Computed values

- CuLi2O2 (Immm), absolute temperature 300 K: DFT (r2SCAN) κL 26 W/m-K, isotope-pure lattice thermal conductivity (LTC) 27 W/m-K, lattice contribution to the thermal conductivity with 100 nm grains 16 W/m-K, lattice thermal diffusivity 8.3 mm²/s, CV per unit volume 3.15 MJ/(m³ K), anharmonic phonon line width in % of frequency (heat-capacity-weighted average) 1.4